First-principles data

At the DFT-PBEsol level, the (10-10) surface of CrFeSb2 [P-3m1] (13.6 Å film) shows a vacuum work function of 4.59 eV.
At the DFT-PBE level, orthorhombic zirconium titanium silicide ZrTiSi2 [Pmn21] shows a density of electronic states g(E) within roughly 0.4 eV on either side of the Fermi level of 0.369 states/eV per atom.
According to DFT-PBEsol, rhombohedral magnesium mercury zinc sulfide MgHg3Zn4S8 [R3m] has a harmonic average of the effective mass of holes over crystal directions of 0.276 m0 and a ΔE_mix vs. R3m HgZnS2 and R3m MgZnS2 of -0.725 meV/atom.
According to DFT-r2SCAN, the Mo_V defect in A15 V3Si [Pm-3n] (site fraction 1/24) has a density of electronic states g(E) within roughly 0.4 eV on either side of the Fermi level of 1.145 states/eV per atom.
According to DFT-PBE, the Na_Mg defect (site 1 of 2) in orthorhombic magnesium tin sulfide Mg2SnS4 [Pnma] (site fraction 1/8) has an a of 13.25 Å, a cell parameter along the b axis of 7.555 Å, a c lattice constant of 6.337 Å, a doped-site bond distance d_avg, averaged over the 6 nearest neighbours of 2.815 Å and a ΔV/V (per-atom volumes) of 1.694 %.
According to DFT (LDA), a two-dimensional (2D) nanosheet of monoclinic HfSnS2Se2 [Pm] (1L) has a vacuum work function of 6.04 eV.
According to rev-vdW-DF2, a neutral Se vacancy (site 3 of 4) in WMo3Se8 [P-6m2] (36-atom cell, from the pure elements) has a defect formation enthalpy ΔHf of 2.97 eV.
At the PET-OMat-S (machine-learned potential) level, tetragonal GeSiO4 [P-421m] shows a mean atomic volume of 8.9 Å^3/atom.